Computed values

crystal & system & method & Ru–O(ligand) bond length [Å] & Ru–O distance to the aqua ligand [Å] \\
\hline
[Ru(HO$_2$)$_2$(H$_2$O)$_4$]2+ cation in aqueous media & octahedral, singlet, ligand bound by 2 O, protonated at O ×2; ligand, in any protonation state: peroxide & B3LYP-D4/C-PCM with no outer waters & 1.829 & 2.097 \\